Simulation summary

According to GW (G0W0 from r²SCAN), Cd₃Zn₃S₂Te₄ in P3m1 (+3.38% shear strain between [1-100] and [0001]) has a theoretical Eg (direct) of 1.011 eV.
At the mBEEF level, ZrTiMoN₃ in P312 shows an electronic DOS in a window of about ±0.4 eV centered on the Fermi energy of 0.412 states/eV per atom.
At the DFT (PBEsol) level, Mo₂SnN in R3m (remark: doubtful) shows a c-axis resistivity–mean free path product of 14.83 10⁻¹⁶ Ω m².
At the r²SCAN+SOC level, ordered Ca₀.₂Ba₀.₈Se₀.₆S₀.₄ in Cm (remark: doubtful: it includes the strain energy of another functional's geometry) shows a ΔHf of -2.36 eV per atom.
At the DFT (r2SCAN) level, Ca4Si2SeS7 in Pm shows an average distance between each S atom and its closest neighbour of 2.132 angstrom and an average distance between each Se atom and its closest neighbour of 2.290 angstrom.
At the DFT (PBEsol) level, ordered Mg₀.₂₅Zn₀.₂₅Cd₀.₅Te in Cm (+3% biaxial strain in the (010) plane, other dimensions held) (remark: without LO-TO splitting) shows a highest Γ-point phonon frequency of 237 cm^-1.
At the rev-vdW-DF2 level, LaLuAg₂Cu₂Zn₆ in Imm2 shows an electronic DOS in a window of about ±0.4 eV centered on the Fermi energy of 0.455 states/eV per atom.
At the DFT-LDA level, BaHfN2 in P4/nmm shows an average volume per atom of 17.2 Å³/atom.
At the r²SCAN+D3(BJ) level, Nb₃VO₁₀ in Pm shows an average volume per atom of 12.2 Å³/atom.
According to PET-MAD-S 1.6 (machine-learned potential), Sn₂Si₃Se₆ in C2 has a ΔHf of -0.14 eV per atom.
According to HSE12, MgZrIrCo in F4̄3m has a frequency of the lowest Γ-point optical mode (negative values denote imaginary frequencies) of 191.9 cm^-1.
At the r²SCAN+SOC level, Sr3CaN4H2 in P1 shows an electronic DOS in a window of about ±0.4 eV centered on the Fermi energy of 0.368 states/eV per atom.